Calculated properties

According to r2SCAN, Ba1 Ga2 O7 P2 in R32 (remark: doubtful: the cell's symmetry or starting geometry may have kept it from a lower structure) has a volume of 17.0 Å3/atom.